Computed values

Formula, Symmetry, System, Method, Remark, Result
L21 GaNi2Sc, -, "(110) face, 8.4 Å thick layer", DFT-HSE06, -, calculated band gap 0.00 eV
SmAg2Si2, Fmmm, "scandium on the samarium site, on 1 of 6 sublattice sites", PET-OMat-S (machine-learned potential), -, substitutional energy 1.06 eV
IrK2O4, C2/m, "(001) face, 5.8 Å thick layer", DFT-HSE06, doubtful: it includes the strain energy of another functional's geometry, surface energy γ 0.36 J/m²
Sc2Ni12P7, P-6, -, MS1, -, "near-Fermi-level density of states (DOS, window half-width ≈ 0.4 eV) 0.509 states/eV per atom"